{"formula": "triclinic C13H16FN5O2S2", "sg": "P-1", "xc": "r2SCAN+rVV10", "hole mass (at 17° from the normal to the bc plane) [m_e]": 12, "hole mass (at 3° from b) [m_e]": 27}
{"formula": "orthorhombic BaCu2O3", "sg": "Cmmm", "xc": "r2SCAN", "hole mass (along a) [m_e]": 0.64, "hole mass (along b) [m_e]": 1.9}
{"formula": "orthorhombic FrOCN", "sg": "Ima2", "xc": "r2SCAN", "hole mass (along b) [m_e]": 4.4, "hole mass (along a) [m_e]": 5.0, "hole mass (along c) [m_e]": 5.3}
{"formula": "monoclinic Rb3KAg2P2", "sg": "Pm", "xc": "r2SCAN+rVV10", "hole mass (at 8° from [101]) [m_e]": 2.4, "hole mass (along b) [m_e]": 4.7, "hole mass (at 7° from [10−1]) [m_e]": 7.1}